Calculated properties

substitutional Cu on one Si site 3.0 Å below the Si-terminated NiSi2(111) surface by rev-vdW-DF2 -> h_Cu above the clean-surface top atomic plane -3.05 Å, off-site displacement of Cu 0.01 Å, Cu–Ni nearest-neighbour distance 2.46 Å, Cu–Si nearest-neighbour distance 2.63 Å, atoms-in-molecules (AIM) charge of copper 0.06 e, largest atomic displacement in the host lattice 0.16 Å
one copper atom incorporated on the aluminum sublattice of Al3Sc at 4.9 Å below the Al/Sc-terminated (111) face by rev-vdW-DF2 -> h_Cu above the clean-surface top atomic plane -4.95 Å, off-site displacement of Cu 0.04 Å, Cu–Al nearest-neighbour distance 2.81 Å, Cu–Sc nearest-neighbour distance 2.91 Å, atoms-in-molecules (AIM) charge of copper -0.90 e, largest atomic displacement in the host lattice 0.09 Å